DFT results

compound & system & method & remark & result \\
\hline
amorphous ternary oxide containing gallium and zinc in a mole ratio of 1 to 1 & O atom (bonded to 4 Zn at 1.91 to 2.05 Å), non-defective cell, melt-quench realization 7 & r2SCAN with semicore states & such values missed their lab check; a learned potential made the glass & ¹⁷O quadrupole coupling C_Q (eQV_zz/h) 2.21 MHz \\
amorphous indium gallium zinc oxide with an atomic ratio of In:Ga:Zn = 3:1:1 & O atom (bonded to 1 In and 2 Ga; to 2 In and 2 Ga without the defect; 3.05 Å from the defect) at an O vacancy holding one H (charge +1; as H on metal; the missing O was bonded to 2 In and 1 Ga; nearest metals Ga at 1.8 Å, In at 2.1 Å, In at 2.6 Å, In at 3.2 Å and In at 3.7 Å) & HSE06 on r2SCAN geometries & such values missed their lab check; a learned potential made the glass & ¹⁷O quadrupole coupling C_Q (eQV_zz/h) 5.13 MHz \\
amorphous indium gallium zinc oxide with an atomic ratio of In:Ga:Zn = 2:1:1 & O atom (bonded to 3 In and 1 Ga; 3.07 Å from the defect) at an O vacancy holding one H (charge +1; as H on metal; the missing O was bonded to 3 In; nearest metals In at 1.9 Å, In at 2.1 Å, In at 2.3 Å, In at 3.1 Å and Ga at 3.3 Å) & LAK on r2SCAN geometries & such values missed their lab check; a learned potential made the glass & ¹⁷O quadrupole coupling C_Q (eQV_zz/h) 1.54 MHz \\
amorphous In-Ga oxide (In:Ga = 3:1) & O atom (bonded to 2 In and 1 Ga; 3.91 Å from the defect) at interstitial H (charge +1; as a hydroxyl; nearest metals In at 2.4 Å, In at 2.6 Å, In at 2.6 Å, In at 2.8 Å and In at 2.9 Å) & LAK on r2SCAN geometries & such values missed their lab check; a learned potential made the glass & ¹⁷O quadrupole coupling C_Q (eQV_zz/h) 5.11 MHz \\
amorphous indium gallium zinc oxide with an atomic ratio of In:Ga:Zn = 2:1:2 & O atom (bonded to 2 In and 1 Ga; 3.83 Å from the defect) at interstitial H (charge +1; as a hydroxyl; nearest metals Ga at 2.4 Å, Zn at 2.4 Å, Ga at 2.9 Å, Zn at 3.0 Å and In at 3.3 Å) & DFT (r2SCAN) & such values missed their lab check; a learned potential made the glass & ¹⁷O quadrupole coupling C_Q (eQV_zz/h) 5.83 MHz; η$_{Q}$ 0.53 \\
amorphous ternary oxide containing indium and gallium in a mole ratio of 1 to 5 & O atom (bonded to 1 In and 2 Ga; 3.82 Å from the defect) at interstitial H (charge -1; as H on metal; nearest metals Ga at 1.6 Å, In at 2.3 Å, Ga at 3.0 Å, In at 3.1 Å and Ga at 3.2 Å) & DFT (r2SCAN) & such values missed their lab check; a learned potential made the glass; usually not the lowest form at this charge & ¹⁷O quadrupole coupling C_Q (eQV_zz/h) 3.51 MHz; η$_{Q}$ 0.47 \\
non-crystalline Ga$_{2}$O$_{3}$ & O atom (bonded to 3 Ga at 1.78 to 2.01 Å), non-defective cell, melt-quench realization 5 & r2SCAN with semicore states & such values missed their lab check; a learned potential made the glass & ¹⁷O quadrupole coupling C_Q (eQV_zz/h) -4.83 MHz \\
amorphous In-Ga oxide (In:Ga = 1:2) & O atom (bonded to 1 In and 3 Ga; 3.75 Å from the defect) at an O vacancy (charge +2; the missing O was bonded to 1 In and 2 Ga; nearest metals Ga at 2.1 Å, In at 2.1 Å, Ga at 2.2 Å, Ga at 2.6 Å and Ga at 3.4 Å) & LAK on r2SCAN geometries & such values missed their lab check; a learned potential made the glass & ¹⁷O quadrupole coupling C_Q (eQV_zz/h) -2.46 MHz \\
amorphous ternary oxide containing indium and zinc in a mole ratio of 1 to 3 & O atom (bonded to 1 In and 3 Zn at 1.94 to 2.16 Å), non-defective cell, melt-quench realization 6 & r2SCAN with semicore states & such values missed their lab check; a learned potential made the glass & ¹⁷O quadrupole coupling C_Q (eQV_zz/h) -1.52 MHz \\
amorphous indium gallium zinc oxide with an atomic ratio of In:Ga:Zn = 3:1:2 & O atom (neighbours Ga at 1.85 Å (which has 4 O), Zn at 1.96 Å (3 O), In at 2.06 Å (5 O), Zn at 2.43 Å (6 O); 2.9 Å from the defect) at an O vacancy holding two H (charge 0; as two H on metals; the missing O was bonded to 1 In and 2 Zn; nearest metals Zn at 2.0 Å, In at 2.0 Å, Zn at 2.3 Å, In at 3.2 Å and Ga at 3.5 Å) & LAK on r2SCAN geometries & such values missed their lab check; a learned potential made the glass; the sign means little, as η is near 1 & ¹⁷O quadrupole coupling C_Q (eQV_zz/h) 3.05 MHz; η$_{Q}$ 0.94 \\
amorphous ternary oxide containing indium and zinc in a mole ratio of 1 to 5 & O atom (bonded to 1 In and 2 Zn; 3.25 Å from the defect) at an O vacancy (charge +2; the missing O was bonded to 3 In and 1 Zn; nearest metals In at 2.3 Å, In at 2.4 Å, In at 2.7 Å, Zn at 2.8 Å and Zn at 3.2 Å) & LAK on r2SCAN geometries & such values missed their lab check; a learned potential made the glass & ¹⁷O quadrupole coupling C_Q (eQV_zz/h) 4.27 MHz \\
amorphous In-Zn oxide (In:Zn = 1:1) & O atom (neighbours In at 2.11 Å (which has 5 O), In at 2.12 Å (6 O), In at 2.15 Å (4 O); 2.46 Å from the defect) at interstitial H (charge -1; as H on metal; nearest metals In at 1.9 Å, In at 2.0 Å, In at 2.6 Å, In at 3.2 Å and In at 3.5 Å) & HSE06 on r2SCAN geometries & such values missed their lab check; a learned potential made the glass; usually not the lowest form at this charge & ¹⁷O quadrupole coupling C_Q (eQV_zz/h) 3.93 MHz; η$_{Q}$ 0.39 \\
amorphous ternary oxide containing gallium and zinc in a mole ratio of 1 to 5 & O atom (bonded to 1 Ga and 2 Zn; 1.67 Å from the defect) at interstitial H (charge +1; as a hydroxyl; nearest metals Zn at 2.5 Å, Ga at 2.5 Å, Zn at 2.5 Å, Zn at 2.6 Å and Zn at 2.7 Å) & HSE06 on r2SCAN geometries & such values missed their lab check; a learned potential made the glass & ¹⁷O quadrupole coupling C_Q (eQV_zz/h) 4.49 MHz \\
amorphous indium gallium zinc oxide with an atomic ratio of In:Ga:Zn = 1:4:1 & O atom (bonded to 2 In and 1 Ga; 2.75 Å from the defect) at an O vacancy holding one H (charge -1; as H on metal; the missing O was bonded to 1 In and 2 Ga; nearest metals In at 1.7 Å, Ga at 1.9 Å, Ga at 1.9 Å, Ga at 3.2 Å and Ga at 3.6 Å) & HSE06 on r2SCAN geometries & such values missed their lab check; a learned potential made the glass; metals trap two of the electrons, and in HSE06 such forms are almost never as stable as charge +1 & ¹⁷O quadrupole coupling C_Q (eQV_zz/h) 6.38 MHz \\
amorphous In-Zn oxide (In:Zn = 1:2) & O atom (bonded to 2 In and 1 Zn; to 3 In and 1 Zn without the defect; 2.79 Å from the defect) at an O vacancy (charge +2; the missing O was bonded to 2 In and 2 Zn; nearest metals Zn at 1.7 Å, In at 2.2 Å, In at 2.3 Å, Zn at 2.9 Å and Zn at 3.2 Å) & DFT (r2SCAN) & such values missed their lab check; a learned potential made the glass & ¹⁷O quadrupole coupling C_Q (eQV_zz/h) 2.61 MHz; η$_{Q}$ 0.57 \\
amorphous indium gallium zinc oxide with an atomic ratio of In:Ga:Zn = 5:1:6 & O atom (bonded to 2 In and 1 Zn at 1.98 to 2.06 Å), non-defective cell, melt-quench realization 5 & r2SCAN with semicore states & such values missed their lab check; a learned potential made the glass & ¹⁷O quadrupole coupling C_Q (eQV_zz/h) 4.31 MHz \\
amorphous ternary oxide containing indium and zinc in a mole ratio of 2 to 1 & O atom (bonded to 3 In; 3.09 Å from the defect) at an O vacancy holding one H (charge -1; as H on metal; the missing O was bonded to 3 In; nearest metals In at 1.8 Å, In at 2.0 Å, In at 3.0 Å, In at 3.5 Å and Zn at 3.5 Å) & HSE06 on r2SCAN geometries & such values missed their lab check; a learned potential made the glass; it may ionize in a larger cell; metals trap two of the electrons, and in HSE06 such forms are almost never as stable as charge +1; includes a lasting rearrangement of the glass & ¹⁷O quadrupole coupling C_Q (eQV_zz/h) 6.02 MHz \\
amorphous indium gallium zinc oxide with an atomic ratio of In:Ga:Zn = 10:1:1 & O atom (bonded to 1 In, 1 Ga and 1 Zn; 2.99 Å from the defect) at interstitial H (charge -1; as H on metal; nearest metals In at 1.7 Å, Zn at 2.2 Å, Ga at 3.0 Å, In at 3.1 Å and In at 3.5 Å) & DFT (r2SCAN) & such values missed their lab check; a learned potential made the glass; usually not the lowest form at this charge; includes a lasting rearrangement of the glass; the sign means little, as η is near 1 & ¹⁷O quadrupole coupling C_Q (eQV_zz/h) 4.68 MHz; η$_{Q}$ 0.93 \\
amorphous ternary oxide containing gallium and zinc in a mole ratio of 5 to 1 & O atom (bonded to 3 Ga; 2.94 Å from the defect) at an O vacancy (charge 0; the missing O was bonded to 2 Ga and 1 Zn; nearest metals Ga at 1.4 Å, Ga at 1.6 Å, Zn at 2.3 Å, Ga at 2.8 Å and Ga at 3.2 Å) & LAK on r2SCAN geometries & such values missed their lab check; a learned potential made the glass & ¹⁷O quadrupole coupling C_Q (eQV_zz/h) 5.45 MHz \\
amorphous indium gallium zinc oxide with an atomic ratio of In:Ga:Zn = 2:3:1 & O atom (bonded to 2 In and 1 Ga at 1.81 to 2.10 Å), non-defective cell, melt-quench realization 3 & r2SCAN with semicore states & such values missed their lab check; a learned potential made the glass & ¹⁷O quadrupole coupling C_Q (eQV_zz/h) 5.65 MHz \\
amorphous indium gallium zinc oxide with an atomic ratio of In:Ga:Zn = 3:2:1 & O atom (bonded to 2 In and 1 Ga; 1.54 Å from the defect) at interstitial H (charge -1; as a hydroxyl; nearest metals Ga at 2.4 Å, Ga at 2.5 Å, Zn at 2.5 Å, In at 2.7 Å and In at 2.7 Å) & DFT (r2SCAN) & such values missed their lab check; a learned potential made the glass; it may ionize in a larger cell; metals trap two of the electrons, and in HSE06 such forms are almost never as stable as charge +1 & ¹⁷O quadrupole coupling C_Q (eQV_zz/h) 3.96 MHz; η$_{Q}$ 0.48 \\
low-density a-InGaZnO$_{4}$ (ρ = 5.24 g/cm³) & O atom (bonded to 3 In and 1 Zn; 3.14 Å from the defect) at an O vacancy holding one H (charge -1; as H on metal; the missing O was bonded to 2 In and 1 Zn; nearest metals In at 1.5 Å, In at 1.8 Å, Zn at 2.1 Å, Ga at 3.3 Å and Zn at 3.5 Å) & DFT (r2SCAN) & such values missed their lab check; a learned potential made the glass; it may ionize in a larger cell; metals trap two of the electrons, and in HSE06 such forms are almost never as stable as charge +1 & ¹⁷O quadrupole coupling C_Q (eQV_zz/h) 2.42 MHz; η$_{Q}$ 0.76 \\
amorphous indium gallium zinc oxide with an atomic ratio of In:Ga:Zn = 1:2:1 & O atom (neighbours Ga at 1.89 Å (which has 4 O), Ga at 1.93 Å (4 O), Zn at 2.04 Å (4 O), Zn at 2.12 Å (4 O); 2.56 Å from the defect) at an O vacancy holding one H (charge +1; as H on metal; the missing O was bonded to 2 Ga and 1 Zn; nearest metals Ga at 1.7 Å, Zn at 2.2 Å, Ga at 2.9 Å, Ga at 3.0 Å and Zn at 3.3 Å) & HSE06 on r2SCAN geometries & such values missed their lab check; a learned potential made the glass; includes a lasting rearrangement of the glass; the sign means little, as η is near 1 & ¹⁷O quadrupole coupling C_Q (eQV_zz/h) 3.27 MHz; η$_{Q}$ 0.89 \\
amorphous indium gallium zinc oxide with an atomic ratio of In:Ga:Zn = 1:3:6 & O atom (neighbours Ga at 1.96 Å (which has 4 O), Ga at 1.98 Å (4 O), Zn at 1.98 Å (4 O), Zn at 2.24 Å (4 O); 2.81 Å from the defect) at an O vacancy (charge +2; the missing O was bonded to 2 Ga and 2 Zn; nearest metals Zn at 2.1 Å, Ga at 2.5 Å, Zn at 2.5 Å, Ga at 3.3 Å and Ga at 3.3 Å) & HSE06 on r2SCAN geometries & such values missed their lab check; a learned potential made the glass; includes a lasting rearrangement of the glass & ¹⁷O quadrupole coupling C_Q (eQV_zz/h) 3.47 MHz; η$_{Q}$ 0.60 \\